HfTa2Ge2 [P4/mbm, No. 127], (1 0 0) face, 13.9 Å slab by HSE06 => average DOS within approximately ±0.2 eV of the Fermi level 0.409 states/eV per atom
NbW3S6Se2 [Imm2, No. 44], Bi_Se, on 1 of 4 sublattice sites by PET-MAD-S 1.6 (machine-learned potential) (remark: doubtful: it includes the strain energy of another functional's geometry) => energy of substitution 1.98 eV
Cd4Zn3S5Te2 [R3m] by r2SCAN => lattice parameter along the a axis 4.119 Å, length of lattice vector c 72.31 Å
SrLaPt2P2 [P-3m1, No. 164], (11-20) face, 8.3 Å slab by r2SCAN => E_vac − EF 3.72 eV